Computed values

[r2SCAN] Hf2ZrS6 (hafnium zirconium sulfide) in #12 (remark: without LO-TO splitting): highest zone-center phonon frequency = 341 cm-1
[r2SCAN] TaPtSi in Pnma: density = 14.84 g/cm³, energy above competing phases = -32 meV/atom, cohesive energy = 6.82 eV/atom, states at Fermi level = 0.48 per eV per atom
[r2SCAN] Br4O2OsRu in #12: least plasma energy over polarisations = 0.20 eV, share of sunlight that a flat surface absorbs = 56 %, plasmonic quality −ε1/ε2 at 633 nm = 0.00, reflectance at 633 nm = 45 %, transmittance of daylight through a film 10 nm thick = 74 %
[r2SCAN] Ta-Re compound TaRe2 in #164: net magnetic moment = 0.00 μB/atom